Relaxed structures from a DFT study of Se on As's site at the As core of the 90° Shockley partial in GaAs (F-43m)

They can include metastable forms and reference structures, such as a clean host or a free molecule. Learned potentials proposed many of the starting structures, and made any amorphous part.

The defect in the dipole's cell (As287Ga288Se, charge -2, net moment 1 μB), relaxed in r2SCAN:
576
Lattice="19.6274 -19.6999 0.0151 21.968 19.6999 -0.0305 0 0 16.0337" pbc="T T T"
As 20.435 -16.827 0.021
Ga 22.724 -15.999 0.018
As 15.693 -13.517 0.015
As 22.622 -13.544 0.012
Ga 18.009 -12.702 0.016
As 10.981 -10.255 0.021
As 17.969 -10.242 0.012
Ga 20.287 -9.43 0.008
As 20.313 -6.973 0.008
Ga 22.63 -6.152 0.003
Ga 29.456 -6.236 0.009
Ga 8.59 -6.122 0.02
Ga 15.695 -6.134 0.003
As 29.442 -3.814 0.009
As 8.497 -3.664 0.022
As 15.819 -3.679 -0.002
As 22.744 -3.695 0
As 36.191 -3.729 0.019
Ga 3.808 -2.871 0.02
Ga 18.179 -2.863 0.004
Ga 25.067 -2.871 0
As 18.523 -0.419 0.004
As 38.181 -0.415 -0.007
Ga 27.945 0.308 0.042
Ga 1.121 0.415 0.032
Ga 20.85 0.42 -0.005
Ga 35.858 0.435 -0.009
As 28.233 2.779 -0.013
As 21.148 2.87 -0.001
As 35.465 2.881 0.002
As 14.359 3.007 -0.007
Ga 23.492 3.692 0.004
Ga 37.775 3.724 -0.009
Ga 16.641 3.762 0.001
As 30.631 6.046 0.021
As 16.708 6.198 0.002
As 23.59 6.152 -0.001
Ga 19.003 7.001 -0.003
Ga 25.928 6.953 0.006
Ga 32.95 6.952 0.002
As 12.126 9.426 -0.016
As 19.018 9.45 -0.001
As 25.951 9.42 -0.001
Ga 14.421 10.227 0.009
Ga 28.278 10.24 0.009
Ga 21.318 10.268 -0.006
As 14.388 12.665 0.034
As 21.275 12.723 -0.008
As 28.246 12.709 -0.004
Ga 16.66 13.518 0.001
Ga 23.58 13.54 -0.009
As 23.471 15.996 -0.015
Ga 18.828 16.823 -0.009
Ga 31.717 -3.028 0.087
As 3.459 -0.418 0.086
Ga 7.91 0.398 0.063
Ga 30.655 3.532 0.053
Se 31.48 -0.57 0.168
Ga 13.877 0.627 0.273
Ga 11.637 0.616 1.308
Ga 12.169 -6.051 1.946
As 12.23 -3.568 1.856
As 10.97 2.938 1.899
Ga 8.706 7.023 1.947
As 16.988 -16.807 2.026
Ga 19.289 -15.984 2.027
As 19.174 -13.531 2.02
As 26.049 -13.502 1.991
Ga 14.509 -12.702 2.025
Ga 21.476 -12.716 2.015
As 21.431 -10.263 2.011
As 14.481 -10.231 2.013
As 28.305 -10.247 1.988
Ga 30.612 -9.476 2.001
Ga 9.815 -9.399 2.03
Ga 16.81 -9.413 2.019
Ga 23.731 -9.439 2.01
As 30.589 -7.05 2.008
As 23.744 -6.994 2.008
As 9.823 -6.904 2.019
As 16.837 -6.949 2.022
Ga 26.046 -6.189 2.004
Ga 32.866 -6.221 2.048
Ga 19.173 -6.142 2.015
As 26.115 -3.752 2.006
As 5.022 -3.677 2.032
As 19.295 -3.684 2.019
Ga 21.635 -2.855 2.006
Ga 28.393 -2.905 2.024
Ga 35.058 -2.892 2.029
Ga 14.672 -2.806 1.981
As 21.966 -0.41 1.994
As 34.796 -0.437 2.008
Ga 17.487 0.417 2.031
Ga 24.34 0.403 1.957
Ga 39.298 0.439 1.989
As 4.242 2.872 2.007
As 17.716 2.875 2.003
As 24.662 2.855 1.99
Ga 27.059 3.625 2.005
Ga 20.024 3.701 2.004
Ga 34.242 3.675 2.019
Ga 6.495 3.757 1.966
Ga 13.212 3.829 1.97
As 27.105 6.107 1.998
As 34.158 6.144 2.003
As 13.27 6.248 1.999
As 20.129 6.159 2
Ga 29.459 6.899 2.027
Ga 15.572 7.004 2.005
Ga 22.442 6.982 2.001
As 15.573 9.441 2.012
As 22.471 9.443 1.999
As 29.47 9.4 2.007
Ga 17.863 10.259 2.001
Ga 24.789 10.262 2
As 17.82 12.708 2
As 24.758 12.725 1.998
Ga 20.108 13.535 1.996
Ga 27.078 13.559 2.002
As 19.997 15.988 1.988
Ga 22.28 16.817 1.987
As 21.979 19.276 1.993
As 32.82 -3.781 2.104
Ga 7.341 -2.795 2.069
As 28.92 -0.555 2.074
As 15.198 -0.396 2.06
Ga 4.655 0.423 2.075
As 31.932 2.75 2.055
As 7.037 -0.339 2.209
Ga 32.441 0.313 2.254
As 11.747 -0.36 3.635
Ga 11.182 -2.75 3.916
Ga 9.859 3.809 3.929
As 9.849 6.24 3.942
As 20.444 -16.823 4.031
Ga 22.734 -15.994 4.03
As 15.699 -13.521 4.027
As 22.623 -13.543 4.02
Ga 18.014 -12.705 4.025
Ga 24.913 -12.716 4.011
As 10.979 -10.267 4.03
As 24.866 -10.271 4.01
As 17.974 -10.248 4.019
Ga 27.161 -9.461 3.998
Ga 13.3 -9.387 4.011
Ga 20.29 -9.434 4.017
As 20.317 -6.979 4.015
As 27.155 -7.033 4.007
As 13.314 -6.897 3.987
Ga 29.455 -6.27 4.016
Ga 22.629 -6.151 4.012
Ga 15.67 -6.105 4.024
Ga 8.667 -6.009 4.029
As 29.446 -3.868 4.006
As 22.739 -3.7 4.011
As 36.22 -3.733 4.012
As 15.762 -3.639 4.033
As 8.693 -3.499 4.035
Ga 3.782 -2.882 4.025
Ga 25.056 -2.878 4.01
Ga 18.145 -2.845 4.019
As 3.451 -0.425 4.027
As 25.353 -0.436 3.996
As 38.231 -0.41 4.002
Ga 27.708 0.29 3.98
Ga 1.134 0.421 4.013
Ga 14.045 0.401 4.047
Ga 20.851 0.42 4.02
Ga 35.918 0.439 3.966
As 28.191 2.755 4.011
As 14.285 2.875 3.956
As 21.158 2.872 4.002
As 35.472 2.878 4.019
As 7.576 3 3.995
Ga 16.58 3.692 4
Ga 23.503 3.689 3.992
Ga 37.779 3.722 4.006
As 30.628 6.008 4.03
As 16.68 6.15 4.005
As 23.602 6.155 3.996
Ga 32.943 6.935 4.01
Ga 12.138 7.032 4
Ga 18.981 6.971 4.002
Ga 25.94 6.968 3.993
As 19.005 9.425 4.001
As 25.972 9.443 3.997
As 12.126 9.458 4.002
Ga 14.425 10.245 4.014
Ga 21.306 10.253 4.002
Ga 28.306 10.278 4.001
As 14.396 12.681 4.027
As 21.265 12.709 4
As 28.305 12.769 3.998
Ga 16.673 13.519 4.004
Ga 23.568 13.529 3.999
As 23.452 15.985 3.995
Ga 18.851 16.826 3.996
Ga 31.676 -2.967 4.114
As 18.501 -0.401 4.075
Ga 30.64 3.472 4.061
As 31.361 -0.564 4.295
Ga 8.071 0.611 4.296
Ga 10.309 0.604 5.333
As 28.911 -0.529 5.917
As 10.944 2.927 5.908
As 16.984 -16.816 6.045
Ga 19.286 -15.99 6.04
As 19.173 -13.533 6.033
As 26.047 -13.501 6.029
Ga 14.505 -12.706 6.025
Ga 21.477 -12.716 6.028
As 21.433 -10.261 6.023
As 28.309 -10.253 6
As 14.479 -10.236 6.011
Ga 30.609 -9.463 6.023
Ga 9.812 -9.402 6.029
Ga 16.809 -9.423 6.02
Ga 23.734 -9.433 6.012
As 16.84 -6.963 6.014
As 23.752 -6.985 6.016
As 30.598 -7.039 6.026
As 9.82 -6.908 6.031
Ga 19.172 -6.151 6.016
Ga 26.057 -6.175 6.009
Ga 12.164 -6.053 6.011
As 4.997 -3.708 6.02
As 19.291 -3.696 6.012
As 26.138 -3.736 6.014
As 12.216 -3.565 6.009
Ga 21.627 -2.866 6.011
Ga 28.428 -2.898 5.986
Ga 35.078 -2.912 6.009
Ga 7.301 -2.815 6.019
As 34.874 -0.451 5.954
As 21.947 -0.419 6.016
Ga 24.268 0.422 5.991
Ga 39.33 0.432 6.007
As 4.237 2.876 6.023
As 17.694 2.872 6.01
As 24.637 2.868 6
Ga 13.234 3.722 5.97
Ga 20.017 3.689 6.002
Ga 27.019 3.665 5.977
Ga 34.238 3.666 6.035
Ga 6.501 3.758 6.025
As 27.088 6.135 6
As 34.156 6.138 6.014
As 13.258 6.171 5.986
As 20.124 6.151 6.006
Ga 29.443 6.919 6.005
Ga 8.711 7.011 5.964
Ga 15.552 6.981 6.005
Ga 22.441 6.97 6
As 15.565 9.426 6.013
As 22.468 9.431 6.004
As 29.464 9.413 6.005
Ga 17.862 10.241 6.004
Ga 24.786 10.247 6.001
As 17.825 12.687 5.999
As 24.748 12.708 6.001
Ga 20.11 13.531 6.005
Ga 27.065 13.535 5.997
As 20.005 15.986 6.002
Ga 22.289 16.821 6.006
As 22.031 19.286 6.012
Ga 32.884 -6.236 6.055
As 32.846 -3.807 6.081
Ga 14.626 -2.777 6.059
As 6.753 -0.404 6.101
Ga 4.474 0.412 6.067
Ga 17.31 0.426 6.072
As 31.924 2.758 6.108
As 14.917 -0.327 6.199
Ga 32.548 0.337 6.229
As 10.198 -0.387 7.641
Ga 10.805 -2.776 7.917
Ga 27.738 0.371 7.854
Ga 9.875 3.775 7.928
As 20.445 -16.826 8.046
Ga 22.731 -15.995 8.039
As 15.681 -13.531 8.035
As 22.629 -13.537 8.031
Ga 18.001 -12.709 8.035
Ga 24.909 -12.675 8.02
As 10.973 -10.264 8.037
As 17.964 -10.249 8.029
As 24.876 -10.234 8.018
Ga 13.303 -9.421 8.018
Ga 20.283 -9.433 8.026
Ga 27.179 -9.43 8.003
As 20.308 -6.977 8.025
As 27.192 -6.988 8.011
As 13.342 -6.946 7.994
Ga 22.625 -6.152 8.019
Ga 29.495 -6.191 8.023
Ga 8.588 -6.121 8.035
Ga 15.688 -6.139 8.021
As 36.217 -3.779 8.002
As 8.496 -3.663 8.039
As 15.812 -3.682 8.015
As 22.733 -3.698 8.02
As 29.534 -3.748 8.006
Ga 3.811 -2.875 8.042
Ga 18.17 -2.865 8.02
Ga 25.05 -2.865 8
As 18.512 -0.42 8.02
As 25.372 -0.422 7.98
As 38.239 -0.431 8.01
Ga 20.833 0.424 8.005
Ga 35.93 0.381 7.951
As 28.155 2.818 7.987
As 35.453 2.823 8.029
As 7.633 2.879 8.004
As 21.144 2.873 8.012
As 14.361 3.006 8.007
Ga 30.57 3.567 8.045
Ga 23.487 3.695 8.002
Ga 37.758 3.71 8.021
Ga 16.643 3.763 8.014
As 30.601 6.068 8.02
As 9.843 6.208 7.961
As 16.708 6.201 8.013
As 23.588 6.155 8.01
Ga 32.931 6.939 8.011
Ga 12.14 6.988 7.988
Ga 19.006 7 8.011
Ga 25.925 6.957 8.008
As 12.131 9.417 7.994
As 19.017 9.448 8.014
As 25.948 9.423 8.011
Ga 14.424 10.225 8.022
Ga 28.278 10.236 8.012
Ga 21.32 10.262 8.01
As 14.392 12.662 8.045
As 21.276 12.717 8.011
As 28.245 12.707 8.007
Ga 16.676 13.482 8.003
Ga 23.581 13.534 8.01
As 23.473 15.99 8.009
Ga 18.842 16.804 8.008
As 3.473 -0.421 8.118
Ga 1.142 0.416 8.077
Ga 7.909 0.397 8.081
Ga 31.84 -3.01 8.155
Ga 13.881 0.625 8.288
As 32.386 -0.627 8.592
Ga 11.64 0.614 9.323
As 34.655 -0.599 9.791
As 12.229 -3.568 9.873
As 28.684 -0.468 9.918
As 10.972 2.936 9.915
As 16.99 -16.818 10.043
Ga 19.291 -15.986 10.046
As 19.172 -13.533 10.036
As 26.049 -13.506 10.008
Ga 14.464 -12.751 10.037
Ga 21.477 -12.714 10.032
As 14.458 -10.266 10.029
As 21.435 -10.259 10.027
As 28.302 -10.257 10.002
Ga 30.611 -9.504 10.009
Ga 9.812 -9.397 10.043
Ga 16.791 -9.435 10.035
Ga 23.736 -9.43 10.024
As 30.594 -7.084 10.01
As 16.825 -6.966 10.039
As 23.756 -6.981 10.02
As 9.821 -6.903 10.034
Ga 19.161 -6.152 10.031
Ga 26.062 -6.168 10.011
Ga 12.167 -6.052 9.963
As 19.28 -3.692 10.037
As 26.142 -3.717 10.004
Ga 35.083 -3.009 10.013
Ga 21.616 -2.86 10.021
Ga 28.45 -2.926 10.003
Ga 14.67 -2.806 9.999
As 21.914 -0.409 10.024
Ga 24.258 0.424 9.984
Ga 39.28 0.427 10.025
As 4.246 2.869 10.027
As 17.718 2.877 10.02
As 24.628 2.867 10.011
Ga 34.143 3.556 10.015
Ga 20.027 3.702 10.023
Ga 27.012 3.656 10.009
Ga 6.497 3.754 9.983
Ga 13.214 3.826 9.985
As 27.088 6.128 10.017
As 34.097 6.063 10.011
As 13.272 6.244 10.014
As 20.129 6.161 10.019
Ga 29.44 6.921 10.034
Ga 8.705 7.014 9.962
Ga 15.574 6.999 10.02
Ga 22.445 6.98 10.019
As 15.574 9.435 10.027
As 22.472 9.44 10.019
As 29.463 9.414 10.021
Ga 17.865 10.253 10.021
Ga 24.791 10.256 10.019
As 17.82 12.7 10.022
As 24.759 12.72 10.018
Ga 20.108 13.526 10.017
Ga 27.079 13.553 10.019
As 19.997 15.978 10.013
Ga 22.279 16.812 10.011
As 21.969 19.271 10.026
Ga 32.879 -6.3 10.096
As 5.024 -3.683 10.052
Ga 7.342 -2.797 10.088
As 15.199 -0.396 10.079
Ga 4.662 0.42 10.102
Ga 17.488 0.419 10.052
As 31.694 2.746 10.098
As 32.84 -3.879 10.174
As 7.041 -0.342 10.231
Ga 30.956 0.367 10.295
As 11.749 -0.36 11.652
Ga 11.183 -2.749 11.933
Ga 27.636 0.37 11.932
Ga 35.683 0.404 11.94
Ga 9.861 3.804 11.945
As 20.448 -16.827 12.046
Ga 22.737 -15.997 12.046
As 15.675 -13.544 12.037
As 22.62 -13.546 12.035
Ga 17.997 -12.72 12.037
Ga 24.91 -12.722 12.027
As 10.976 -10.267 12.042
As 17.965 -10.26 12.033
As 24.859 -10.277 12.025
Ga 27.154 -9.477 12.011
Ga 13.296 -9.39 12.024
Ga 20.283 -9.44 12.03
As 20.313 -6.984 12.028
As 27.141 -7.048 12.015
As 13.312 -6.9 12.003
Ga 29.451 -6.336 12.011
Ga 22.626 -6.153 12.022
Ga 15.667 -6.108 12.041
Ga 8.668 -6.009 12.047
As 29.429 -3.929 11.992
As 22.736 -3.7 12.018
As 36.207 -3.746 12.049
Ga 3.781 -2.885 12.044
Ga 25.052 -2.878 12.008
Ga 18.141 -2.846 12.039
As 3.446 -0.428 12.049
As 25.319 -0.426 12.002
As 38.075 -0.426 11.966
Ga 1.126 0.416 12.038
As 28.147 2.805 12.034
As 14.286 2.876 11.975
As 21.155 2.873 12.028
As 35.419 2.853 12.008
As 7.578 2.997 12.012
Ga 16.582 3.692 12.018
Ga 23.498 3.695 12.026
Ga 37.754 3.696 12.002
As 16.681 6.149 12.023
As 9.848 6.234 11.958
As 23.601 6.159 12.023
Ga 32.937 6.937 12.02
Ga 12.138 7.022 12.016
Ga 18.982 6.972 12.024
Ga 25.94 6.967 12.028
As 12.125 9.445 12.018
As 19.004 9.427 12.026
As 25.972 9.441 12.023
Ga 14.431 10.209 12.042
Ga 21.307 10.251 12.023
Ga 28.305 10.278 12.025
As 21.264 12.708 12.023
As 28.305 12.768 12.019
Ga 16.67 13.504 12.032
Ga 23.568 13.526 12.019
As 23.451 15.981 12.016
Ga 18.832 16.821 12.008
As 15.76 -3.641 12.051
As 8.694 -3.5 12.053
As 18.494 -0.401 12.103
Ga 14.046 0.402 12.066
Ga 20.84 0.423 12.061
Ga 30.567 3.588 12.097
As 30.598 6.079 12.066
As 14.405 12.636 12.071
Ga 31.645 -3.052 12.155
Ga 8.076 0.609 12.315
As 31.105 -0.657 12.57
Ga 10.312 0.603 13.351
As 28.858 -0.623 13.786
As 10.944 2.927 13.927
As 16.97 -16.819 14.041
Ga 19.279 -15.997 14.045
As 19.164 -13.54 14.043
As 26.045 -13.506 14.044
Ga 14.509 -12.702 14.041
Ga 21.47 -12.723 14.041
As 21.426 -10.267 14.037
As 28.303 -10.261 14.015
As 14.481 -10.233 14.025
Ga 30.605 -9.478 14.037
Ga 9.814 -9.401 14.048
Ga 16.811 -9.421 14.036
Ga 23.727 -9.442 14.027
As 30.582 -7.056 14.043
As 16.843 -6.962 14.029
As 23.741 -6.994 14.028
As 9.821 -6.908 14.048
Ga 26.046 -6.198 14.022
Ga 12.165 -6.053 14.027
Ga 19.176 -6.15 14.032
As 26.102 -3.754 14.018
As 4.999 -3.71 14.038
As 19.298 -3.695 14.027
As 12.217 -3.565 14.026
Ga 28.409 -3.028 13.982
Ga 21.636 -2.864 14.028
Ga 35.047 -2.923 14.047
Ga 7.302 -2.816 14.036
As 34.777 -0.461 14.018
As 21.973 -0.419 14.043
Ga 24.305 0.42 14.041
Ga 39.231 0.421 13.991
As 4.238 2.874 14.039
As 17.693 2.872 14.031
As 24.638 2.867 14.036
Ga 27.019 3.649 14.047
Ga 13.234 3.723 13.989
Ga 20.016 3.69 14.027
Ga 34.239 3.69 14.04
Ga 6.501 3.755 14.04
As 27.093 6.124 14.038
As 13.257 6.172 14.007
As 20.123 6.152 14.027
As 34.157 6.154 14.023
Ga 8.709 7.004 13.979
Ga 15.555 6.971 14.028
Ga 22.44 6.972 14.026
As 15.569 9.413 14.043
As 22.468 9.432 14.025
As 29.462 9.422 14.038
Ga 17.858 10.248 14.03
Ga 24.787 10.246 14.025
As 17.818 12.7 14.035
As 24.749 12.707 14.02
Ga 20.104 13.538 14.024
Ga 27.066 13.534 14.016
As 19.991 15.997 14.019
Ga 22.278 16.826 14.018
As 21.967 19.286 14.008
Ga 32.871 -6.267 14.078
As 32.824 -3.832 14.115
Ga 14.626 -2.776 14.078
As 6.755 -0.405 14.117
Ga 4.477 0.41 14.081
Ga 17.307 0.426 14.098
As 31.926 2.798 14.083
Ga 29.439 6.934 14.064
As 14.914 -0.326 14.22
Ga 32.503 0.39 14.226
As 10.198 -0.387 15.658
Ga 10.806 -2.776 15.934
Ga 9.874 3.778 15.945
Ga 24.902 -12.685 16.036
As 24.863 -10.248 16.034
Ga 27.164 -9.452 16.019
Ga 13.312 -9.413 16.034
As 27.159 -7.019 16.029
As 13.347 -6.939 16.009
As 25.503 -0.44 15.977
As 7.633 2.88 16.021
As 9.841 6.211 15.979
Ga 12.137 6.995 16.008
